According to PBE+D4, sinoite (disilicon dinitride oxide) (+3.6% biaxial strain in the (010) plane, other dimensions held) has a calculated band gap of 4.91 eV.